First-principles data

CuAgAs2S2 (Pmc21), 1 + 1 superlattice / r2SCAN / E_f -0.18 eV per atom